Calculated properties

With r2SCAN ΔSCF, we obtain for a metal with a share of the trapped electrons at an O vacancy holding one H (charge -1; with two electrons trapped on metals) in amorphous InGaZnO₄ cooled from the melt at 3 K/ps (remark: not checked against measurements; a learned potential made the glass; without the cell's charged background, about 0.2 eV higher per unit of positive charge; most sites may ionize in a larger cell; some sites include a lasting rearrangement of the glass; most sites are probably less stable than at charge +1) a mean Ga 2p core-level binding-energy shift over 14 Ga sites (relative to the Ga mean in the defect-free film) of -0.61 eV, a Ga 2p binding energy minus its mean value in the defect-free film (minimum over 14 Ga sites) of -0.95 eV and a Ga 2p binding energy minus its mean over Ga atoms in the defect-free film, highest of 14 sites where the atom in question is Ga of -0.36 eV.